| compound | case | theory | remark | ferroelectric switching barrier [meV per formula unit] | ΔE(reversed − initial), same dopant site occupancy [meV per formula unit] | spontaneous polarisation along c, taken as half the switched charge [μC/cm2] |
|---|---|---|---|---|---|---|
| ZrO2:Be (Pca2₁, 3.12% cation-site substitution, 1.56% of O sites vacant for charge balance) | (111)-oriented film at +2% epitaxial strain, biaxial, one Zr31BeO63 special quasirandom structure, uniform switching through the Pbcm phase, oxygen ions passing through the cation planes | DFT (PBEsol) | not checked against measurements | 166.3 | 17.7 | 76.1 |